{"formula": "Ge2O3", "sg": "#14", "xc": "LAK", "remark": "doubtful: it includes the strain energy of another functional's geometry", "formation energy from the elements [eV atom⁻¹]": -1.48}
{"formula": "AuBa2ClO2", "sg": "#166", "xc": "MACE-MPA-0 (machine-learned potential)", "formation energy from the elements [eV atom⁻¹]": -2.18}
{"formula": "Hf2Sn", "sg": "#140", "xc": "DFT-HSE06", "remark": "doubtful: it includes the strain energy of another functional's geometry", "formation energy from the elements [eV atom⁻¹]": -0.37}
{"formula": "YAs2P", "sg": "Pm", "xc": "DFT-PBEsol", "formation energy from the elements [eV atom⁻¹]": -0.78}